Calculations on Ca2GdO3 (P-3m1) with r2SCAN yield a partial DOS of Ca 3d states at EF per eV and Ca atom of 0.086, a partial DOS of Gd 5d states at EF per eV and Gd atom of 0.63, a partial DOS of Gd 4f states at EF per eV and Gd atom of 0.11 and a partial DOS of O 2p states at EF per eV and O atom of 0.030.

Calculations on Cs2InI5 (I4mm) with r2SCAN+rVV10 yield an In quadrupolar coupling magnitude of 71.9 MHz and a position of the highest-frequency peak in the indium NQR spectrum of 12.0 MHz.

Calculations on HfAgAu (I4mm) with r2SCAN yield an Ag–Au nearest-neighbor distance of 2.88 Å and a Hf–Ag nearest-neighbor distance of 2.89 Å.

Calculations on C4H8CoO7 (P-1) with r2SCAN+U+rVV10 yield a bulk elastic modulus of 36 GPa.

With r2SCAN+U, we obtain for Na2U2O5F2 (I4/mmm) a ΔHf of -3.2 eV per atom.

With r2SCAN, we obtain for Y6Ru2Bi (Immm) a Bi 6p orbital occupancy per atom of 3.7 and an EF-referenced center of mass of the occupied Bi 6p partial DOS of -3.16 eV.

Calculations on (CH6N3)(BF4) (R3m) with r2SCAN+rVV10 yield a ΔHf of -1.3 eV per atom.

Calculations on Sr7Ca5 (Cmmm) with r2SCAN yield a shortest Ca–Ca distance of 3.88 Å, a Sr–Ca nearest-neighbor distance of 3.95 Å and a shortest Sr–Sr distance of 4.12 Å.

With HSE06, we obtain for Rb4KAg3F12 (I4/mmm) a maximum magnitude of the atomic-sphere moment μ(Ag) of 0.93 Bohr magnetons and a maximum magnitude of the atomic-sphere moment μ(F) of 0.16 Bohr magnetons.

Calculations on Y6SbTe3Se2 (C2/m) with r2SCAN+rVV10 yield an average net Bader charge per Y atom of 1.66 e, an average net Bader charge per Sb atom of -1.96 e, an average net Bader charge per Te atom of -1.49 e and an average net Bader charge per Se atom of -1.76 e.

With r2SCAN+rVV10, we obtain for Ba2ZnCl6 (P21/c) a Ba 5p orbital occupancy per atom of 6.0, a band center ε_5p − E_VBM of occupied Ba states of -10.59 eV, a Zn 3d orbital occupancy per atom of 10, a band center ε_3d − E_VBM of occupied Zn states of -4.81 eV, a Cl 3p orbital occupancy per atom of 5.7 and a band center ε_3p − E_VBM of occupied Cl states of -1.34 eV.

Calculations on Sc6Fe2Ag (Immm) with r2SCAN yield a mean Sc Bader volume of 15.3 Å3, a mean Fe Bader volume of 27.6 Å3 and a mean Ag Bader volume of 36.9 Å3.

Calculations on Sc6Cu5Si (Cmmm) with r2SCAN yield a density of states at the Fermi level of 0.58 per eV per atom.

Calculations on PdCuIn4 (I422) with r2SCAN yield an ε2^inter(0.5 eV) of 109, an ε2^inter(0.75 eV) of 56, an ε2^inter(1 eV) of 30, an ε2^inter(1.25 eV) of 19, an ε2^inter(1.5 eV) of 17 and an ε2^inter(2 eV) of 19.

Calculations on Pt6GaSi (I-42m) with r2SCAN yield a plasma frequency ωp of 3.49 eV, a √⟨v_F²⟩ of 3.55 ×10⁵ m/s, a ρ0 × λ of 15.3 ×10⁻¹⁶ Ω m², a ħω_p,min of 3.19 eV, a ħω_p (max) of 3.63 eV and a resistivity–mean free path product along the best axis of 14.2 ×10⁻¹⁶ Ω m².

With r2SCAN+U, we obtain for BaMnCr2O8 (P-3m1) a mean atomic volume of 16 Å³/atom.